HSE06 hybrid DFT gives wurtzite ZnS with 41.7% Mg on the cation sublattice (stress-free, one quasi-random Zn28Mg20S48 cell) (remark: not checked against measurements) an a-axis length of 3.913 Å and a unit-cell dimension along the c axis of 6.361 Å.